formula	space group	case	functional	remark	result
an extra Ag atom in amorphous HfSiO4	-	charge +1, Fermi level at mid-gap, mean over cells' lowest sites	r²SCAN+rVV10 on r²SCAN geometries	not checked against measurements; a learned potential made the glass	solution energy with bulk silver as the reference state 0.56 eV; solution energy referenced to the isolated Ag atom -2.61 eV
cubic W	Pm-3n	helium interstitial (He_i), lowest-energy site, He coordinated by 4 W, relative to He gas	r2SCAN meta-GGA	not checked against measurements	solution energy without ZPE correction 5.74 eV; solution energy E_sol including zero-point energy 5.83 eV
an extra Ni atom in hydrogenated amorphous silicon carbide (SiC:H) with 42% H	-	charge +1, Fermi level at mid-gap, mean over cells' lowest sites	DD-PBE0 on r²SCAN geometries	not checked against measurements; the glass is a bond-switching model; the glass settled further in some cells	solution energy referenced to the isolated Ni atom -1.36 eV
orthorhombic TiSi2	Cmcm	iridium at the silicon position (Ir_Si), lowest-energy inequivalent site, rich limits bounded by the elemental phases or spontaneous vacancy formation, competing compounds not considered	PBEsol on r²SCAN geometries	not checked against measurements	solution energy of Ir under Ti-rich conditions, relative to bulk Ir -1.33 eV; solution energy of Ir under Si-rich conditions, relative to bulk Ir -0.33 eV